Computed values

G0W0@r2SCAN run on orthorhombic beryllium silicon nitride (space group Pna2_1, no. 33), gap: G0W0 finished: calculated smallest direct gap from G₀W₀, neglecting the electron–hole interaction = 7.59 eV
G0W0@r2SCAN run on B6O3N4 (space group P6_3/m, no. 176), gap: G0W0 finished: calculated smallest direct gap from G₀W₀, neglecting the electron–hole interaction = 7.34 eV
G0W0@r2SCAN run on RbAuO2 (space group Cmcm, no. 63), gap: G0W0 finished: calculated smallest direct gap from G₀W₀, neglecting the electron–hole interaction = 4.55 eV
G0W0@r2SCAN run on CaSn3F12 (space group P-1, no. 2), gap: G0W0 finished: calculated smallest direct gap from G₀W₀, neglecting the electron–hole interaction = 7.17 eV
G0W0@r2SCAN run on Be3WN4 (space group P6_3mc, no. 186), gap: G0W0 finished: calculated smallest direct gap from G₀W₀, neglecting the electron–hole interaction = 4.76 eV